initially clean Al(111) with 14.5 F atoms added per nm², recoil ejection of F from the surface, F recoil perpendicular to and away from the surface, outermost site, 1 F–Al surface bond, cell area 0.83 nm², 0 K by r2SCAN molecular dynamics (remark: not checked against measurements) → outward kinetic energy left to the F once it has escaped (estimated after a recoil of 8.851 eV) 0.77 eV, outward kinetic energy left to the F once it has escaped (estimated after a recoil of 10.16 eV) 2.33 eV